Computed values

Q: What does DFT (PBE) give for rhombohedral Al3As3Ga2Sb2 in R3m, rhombohedral?
A: The formation energy from the elements is -0.3 eV per atom.

Q: What does PET-MAD-S 1.6 (machine-learned potential) give for hexagonal barium indium phosphide BaIn2P2 in P6_3/mmc, hexagonal (remark: without LO-TO splitting)?
A: The ω_max(Γ) is 270 cm^-1.